DFT results

Au1 H5 Sr3 (Cmcm, #63) by DFT (r2SCAN) => magnetic moment 0.00 Bohr magnetons per atom